amorphous Al2O3 between TaN(001) electrodes, O atom (bonded to 4 Al at 1.78 to 2.16 Å; 5.2 Å into the amorphous Al2O3 from the electrode's outer plane) in a stack by r²SCAN ΔSCF (remark: atoms' shifts narrowly missed their lab check; one small model of the interface; the stack has a lower, rebuilt form; the shift's zero is unsure by a few tenths of an eV) => oxygen 1s binding energy minus its average over the amorphous Al₂O₃ region 3 to 5.5 Å away from the metal 0.57 eV
amorphous HfO₂ film on amorphous In₃GaZn₂O₈, O atom (bonded to 3 Hf at 2.14 to 2.24 Å and 1 In at 2.29 Å; 0.5 Å into the amorphous HfO2 from the interface) in a stack by HSE06 ΔSCF (remark: atoms' shifts narrowly missed their lab check; one small model of the interface) => O 1s BE shift (reference: mean peak position inside the amorphous HfO₂ film) 0.57 eV